With r2SCAN+rVV10, we obtain for Ga+V co-substituted ZrO2 with the tetragonal P42/nmc structure (cation-site fractions: 6.25% Ga, 6.25% V) (fully relaxed Zr28Ga2V2O64 supercell, one special quasi-random structure) (remark: this method missed its lab check; the tetragonal cell is distorted, and is tetragonal only on average) a direction-averaged clamped-strain static permittivity of 33.0, a lowest principal clamped static permittivity ε^S of 19.8, an intermediate principal value of the clamped static dielectric tensor of 36.8 and a largest principal static relative permittivity ε^S of 42.4.
With r2SCAN-D4/SMD//B3LYP-D4 with 12 explicit outer waters, we obtain for aqueous complex formation ([Mn(H2O)6]^2+ + HO2^- = [Mn(HO2)(H2O)5]^+ + H2O) (ligand, in any protonation state: peroxide) (remark: the same calculation in ωB97M-V/SMD missed its lab check; the method's mean absolute error on like measurements is 1.9 log units) a binding constant expressed as log10 K at 25 °C of 3.1.
Calculations on dissociative ionization of gaseous Se(OH) to Se + OH⁺ + 2 e⁻ by electron impact with r2SCAN-D4//ωB97X-D3(BJ) (remark: not checked against measurements) yield a thermodynamic threshold energy at 0 K of 15.85 eV.
Calculations on the iron–rhodium neutral-atom pair in isolation (collision: head-on, energy: CM frame, electronic state: lowest found) with scalar-relativistic ωB97M-V (remark: not checked against measurements) yield a turning-point distance for a collision energy of 1000 eV of 0.601 Å and a turning-point distance for a collision energy of 3000 eV of 0.4239 Å.
With optB88-vdW//r2SCAN+rVV10, we obtain for H2O adsorbed on a full inhibitor layer of (dimethylamino)trimethylsilane (bound by SiMe3(NMe2) → SiC5H14N* + ½ H2; 2.0 per nm²) on Mo(110) (clean surface) (lateral cell area: 1.54 nm²) (remark: r2SCAN+rVV10 missed its lab check on layers' densities and losses; includes a rearrangement of the surface) an adsorption energy of the intact molecule, negative when bound of -0.30 eV.
With rev-vdW-DF2//r2SCAN+rVV10, we obtain for dicobalt hexacarbonyl tert-butylacetylene adsorbed on Si0.5Ge0.5(100)-(2×1), with one H on each dimer atom (intact molecule, surface coverage 0.41 nm^-2) (remark: not checked against measurements; one random arrangement of the alloy) an adsorption energy E_ads (negative = exothermic) of -0.53 eV.
With r2SCAN-D4//ωB97X-D3(BJ), we obtain for the gas-phase ion-pair formation e⁻ + RuF(CO)4 → RuF(CO)3⁻ + CO⁺ + e⁻ (remark: not checked against measurements) a thermodynamic threshold energy at 0 K of 12.19 eV.
With RPBE+D4, we obtain for Cl substituting for Co at the coincidence interface of Si-terminated CoSi2(111) with two sheets of graphene (one solute atom in 1.10 nm², cells matched 3:7 at the surfaces, in-plane twist 10.9°, graphene strains 0.1% and 0.1%) (remark: not checked against measurements; an idealized interface, with no sites tried inside the graphene; the solute relaxes over 1 Å off that site) a minimum segregation energy over all sites, relative to a substitutional site in bulk CoSi2 (negative if bound) of -3.55 eV.
Calculations on Zn on C's site in 3C-SiC [F-43m] (charge +4, Zn relaxed off the site, like an interstitial beside a vacancy) with r2SCAN + T-matrix (remark: not checked against measurements; the defect's scattering is probably a little low; a weak resonance can come from the cell's size) yield a phonon-scattering resonance frequency f_res of 3.4 THz.
Calculations on the reaction Al(CH3CH(CH2)CH3)3F* → Al(CH3CH(CH2)CH3)2F* + CH3CH(CH2)CH3* on Al-terminated Al3Ti(110) with RPBE//rev-vdW-DF2 (remark: this method puts whole depositions too far uphill) yield a ΔE of reaction with adsorbates at infinite separation of -0.19 eV.
Calculations on anion dissociation (SiOCl2⁻ → SiCl2 + O⁻, gas phase) with ωB97M-V//ωB97X-D3(BJ) (remark: not checked against measurements) yield an energy of dissociation at 0 K of 5.63 eV.
With harmonic transition-state theory on optB88-vdW//rev-vdW-DF2, we obtain for the reaction Al(C2H5)(EtCp)* → Al(EtCp)* + C2H5* on Al/Ir-terminated IrAl(110) (remark: the same calculation in rev-vdW-DF2 missed its lab check on barriers; a much lower path may exist; no saddle was found on the path) a base-10 logarithm of the forward reaction rate constant in s⁻¹ at 200 °C of 4.5, a base-10 logarithm of the forward reaction rate constant in s⁻¹ at 300 °C of 6.3, a base-10 logarithm of the forward reaction rate constant in s⁻¹ at 400 °C of 7.6 and a log10 of the reverse reaction rate per site in s⁻¹ at unit coverages and 300 °C of 5.4.
With PBE0-D4//rev-vdW-DF2, we obtain for solid C8H12GeO8 (SMILES CC(=O)[O][Ge]([O]C(C)=O)([O]C(C)=O)[O]C(C)=O) (hypothetical molecular crystal isostructural with its silicon counterpart, space group P-421c, 2 formula units per primitive cell) (remark: the same calculation in rev-vdW-DF2 missed its lab check on differences between like compounds) a static-lattice sublimation energy of 121.2 kJ mol⁻¹, an enthalpy of sublimation at 298 K of 115.5 kJ mol⁻¹ and a D4 contribution to ΔE_sub (static) of 93.9 kJ mol⁻¹.
Calculations on interstitial O near the interface of amorphous Al2O3 on amorphous InGaZn4O7 (2.5 Å into the amorphous InGaZn4O7 from interface 2, bonded to 3 In at charge 0, bonded to 3 In at charge -2, Fermi level at the VBM of amorphous InGaZn4O7, against O2 molecules) with r2SCAN (remark: one site in one model; not checked against measurements) yield a formation energy of the -1 charge state of 1.75 eV.
Calculations on an O atom (bonded to 1 In, 1 Ga and 1 Zn; 3.47 Å from the defect) at an O vacancy (charge +2; the missing O was bonded to 2 In and 2 Zn; nearest metals In at 2.0 Å, Zn at 2.2 Å, Zn at 2.3 Å, Ga at 3.4 Å and Ga at 3.8 Å) in a-InGaZnO4 (low density, 5.24 g/cc) with r2SCAN (remark: not checked against measurements; a learned potential made the glass; includes a lasting rearrangement of the glass; without the cell's charged background, about 0.2 eV higher per unit of positive charge; with the core hole its sign may differ) yield an O 1s binding energy shift in the initial-state approximation, relative to the O mean in the pristine film of -0.13 eV and a ΔE_B(O 1s, initial state) with respect to the same site in the defect-free cell of -0.08 eV.
Calculations on the etch step (*Si)2GeCl2 → the surface without it + GeCl2(g) (GeCl2 leaving; once the site has reacted with 1 Cl2; Ge in place of the reacting Si atom) on Si(100)-(2×1), with one Cl on each dimer atom (1.18 nm² cell) with RPBE//r2SCAN+rVV10 (remark: not checked against measurements; includes the strain of a crowded layer) yield a surface reaction energy before product desorption of -0.43 eV.
With LC-ωPBE-D3(BJ)/SMD//B3LYP-D4 with no outer waters, we obtain for the aqueous conversion of [Cu(C6H5O7)(OH)(H2O)]²⁻ (distorted square pyramidal, doublet, ligand bound by 1 alcohol OH and 2 carboxyl O, protonated at coordinated alcohol O) to [Cu(C6H5O7)(OH)(H2O)2]²⁻ (square pyramidal, doublet, ligand bound by 1 alcohol OH and 1 carboxyl O, protonated at coordinated alcohol O) (balanced by liquid water; ligand, in any protonation state: citrate) (remark: not checked against measurements) a standard Gibbs energy difference (products − reactants) at 25 °C of 20.6 kJ mol⁻¹.
Calculations on an O atom (in ClMoO2; bonded to Mo, and to Hf of the surface; O-Mo 1.72 Å, O-surface Hf 2.29 Å) of the adsorbed product of the step MoO2Cl2 → MoO2Cl* + Cl* on bare monoclinic HfO2(-111) (coverage 0.76 per nm²) with r2SCAN ΔSCF on r2SCAN+rVV10 geometries (remark: not checked against measurements; the product may have lower forms) yield a ΔBE(O 1s) vs. O bonded to Mo in MoO2Cl2(g) of -1.43 eV, an initial-state part of BE(O 1s) − BE(1s of Mo-bonded O in MoO2Cl2 gas) of 0.05 eV and an electronic relaxation part of the oxygen 1s XPS shift, referenced to O attached to Mo in MoO2Cl2 vapour of -1.48 eV.
Calculations on gaseous TaCl2Br3 (name: tribromodichlorotantalum) with binary-encounter-Bethe (BEB) theory on Hartree-Fock orbitals with an ωB97M-V threshold (remark: not checked against measurements; Hartree-Fock's electronic state may differ from DFT's) yield a total ionization cross section at an incident electron energy of 12 eV of 0.368 Å², a total ionization cross section at an incident electron energy of 15 eV of 2.74 Å², a total ionization cross section at an incident electron energy of 20 eV of 8.23 Å², a total ionization cross section at an incident electron energy of 30 eV of 14.9 Å², a total ionization cross section at an incident electron energy of 50 eV of 19.9 Å² and a total ionization cross section at an incident electron energy of 70 eV of 20.6 Å².
Calculations on a C atom (bonded to 2 C and N) of intact adsorbed aniline on Al2O3 (amorphous, 7.2 surface OH per nm²) (areal coverage of 0.90 per square nanometer) with HSE06 ΔSCF on r2SCAN+rVV10 geometries (remark: one small patch, and a learned potential made the glass; the surface is metastable, as it has a lower form) yield a C 1s core-level binding energy (CLBE, from the surface's pre-adsorption vacuum level, aligned to one measured peak) of 291.60 eV.
With ωB97M-V without VV10//ωB97X-D3(BJ), we obtain for gaseous AlMe2(dmae) (name: (2-dimethylaminoethoxo)dimethylaluminium) (remark: not checked against measurements) a mean static electronic polarizability volume α′ of 16.2 Å^3.
Calculations on ZnO (P63mc) with Ti on 2.78% of the Zn sites (1.2×10²¹ cm⁻³) (periodic array of neutral dopants, at the undoped r2SCAN lattice, no spin-orbit coupling) with r2SCAN (remark: not checked against measurements) yield a mean energy of the third-lowest Ti d level in the conduction band (above the valence band edge) of 4.00 eV, a bottom of the third-lowest Ti d level in the conduction band (above the valence band edge) of 3.52 eV, a top of the third-lowest Ti d level in the conduction band (above the valence band edge) of 4.47 eV, a filling of the third-lowest Ti d level in the conduction band of 0.0 % and a share on Ti of the third-lowest Ti d level in the conduction band of 58 %.
Measurements on HfSi (Pnma) find a formation enthalpy of -34 kcal/mol (298 K, listed as formation energy). Calculations on FeB-type HfSi [No. 62] with rev-vdW-DF2 yield an enthalpy of formation of -0.80 eV/atom.
Calculations on diffusion of O-site C via O vacancies in monoclinic ZrO2 (path: the lowest for long-range travel along one line, charge 0) with r2SCAN (remark: not checked against measurements) yield a migration energy of 2.61 eV, a pressure derivative of the migration barrier, dE_m/dP of 14.9 Å^3, a ∂E_m/∂ε_biax in the (001) plane, tensile strain positive of 82 meV/% and a strain coefficient of the migration energy under uniaxial tension along [100] of -211 meV/%.
Calculations on Sc-doped layered hexagonal GaN (41.7% of cation sites, layers held flat) (epitaxially strained to the (0001) plane of the wurtzite phase at +3% biaxial strain, single Ga28Sc20N48 SQS) with PBEsol (remark: the same calculation in HSE06 missed its lab check) yield a computed band gap (counting any defect levels) of 1.68 eV.
Calculations on a suspended 1.15 nm diameter [100]-oriented nanowire of RhSi [No. 198] (38 atoms per unit cell, composition Rh19Si19) with r2SCAN (remark: not checked against measurements) yield an energy ΔE above the bulk crystalline phase (T = 0 K) of 0.496 eV/atom and an energy relative to bulk, normalised to the nominal surface area (T = 0 K) of 1.78 J/m^2.
Calculations on the etch step (*N)2(*NH)SiF + HF(g) + NH3(g) → (*N)(*NH)SiF2 + *NH + NH3(g) (HF breaking the Si-N back bond (to *N), with NH3 as the proton's relay) on β-Si3N4(0001) with 6.0 OH and 6.0 NH per nm² (1.50 nm² cell) with HSE06-D3(BJ)//r2SCAN+rVV10 with a CCSD(T) cluster correction (remark: r2SCAN+rVV10 missed its lab check on barriers; the surface is metastable, as it has a lower form) yield an energy barrier from the adsorbed reactants to the transition state of 1.14 eV, a TS energy relative to isolated reactants of 0.00 eV and an E_a,rev (from adsorbed products) of 0.31 eV.
With PBE0-D3(BJ)//ωB97X-D3(BJ), we obtain for the product complex of the gas-phase protolysis Ir(C2H4)2Cp + CH3OH → Ir(C2H4)2(CH3O) + CpH (calculated as a singlet) (remark: not checked against measurements) an enthalpy relative to the separated reactants at 298 K of 88.4 kJ mol⁻¹.
Calculations on substitutional B on the N site in hexagonal InN with DD-RSH-CAM yield a shortest B–N bond length, q = +2 of 1.29 Å and a distance of the B atom from the lattice site, charge +2 of 2.98 Å.
With DD-PBE0, we obtain for nitrogen substituting for oxygen in amorphous Ga2O3 (site average, E_F at the conduction-band edge, referenced to ½N2 and ½O2) (remark: a learned potential made the glass; not checked against measurements, and a related check on crystals missed; a single hole may be bound too weakly) an energy required to form the defect in charge state 0 of 4.71 eV.
With collision-limit rate theory on ωB97M-V//ωB97X-D3(BJ), we obtain for the reaction ScCl3(g) + SiHCl3(g) → Sc(SiCl3)Cl2(g) + HCl(g) (remark: not checked against measurements; no saddle was found, and the real rate may be far lower; a second search found a slower path, over a saddle) a base-10 logarithm of an upper bound on the probability of reaction per collision (100 °C, high-pressure limit) of -20.8, a base-10 logarithm of an upper bound on the probability of reaction per collision (200 °C, high-pressure limit) of -16.5, a base-10 logarithm of an upper bound on the probability of reaction per collision (300 °C, high-pressure limit) of -13.8 and a base-10 logarithm of an upper bound on the probability of reaction per collision (400 °C, high-pressure limit) of -11.8.
Calculations on a surface Co atom (bonded to 7 Si, and to W of the adsorbate; 0.2 Å below the adsorbate-free surface's top heavy atom) beside reacted WF6 (split into F5W (on Co and Si) and F (on Si)) on bare CoSi2(111), ending in a Si-Co-Si trilayer (coverage 0.91 per nm²) with PBEsol ΔSCF on r2SCAN+rVV10 geometries (remark: its lab check passed, but had no case like this; its calibration, in a metal, may not carry over; other products may be lower) yield a Co 2p3/2 core-electron binding energy (CEBE) from E_F on a scale anchored to one measured line of 779.27 eV.